Simulation summary

compound & space group & case & theory & atomic volume [A^3/atom] \\
\hline
Sc2FeGe4Sn2 & I4/mmm & - & MACE-MPA-0 (machine-learned potential) & 19.5 \\
SrTaO3 & I4/mcm & +1.5% uniaxial strain along [110] & SevenNet-l3i5 (machine-learned potential) & 13.5 \\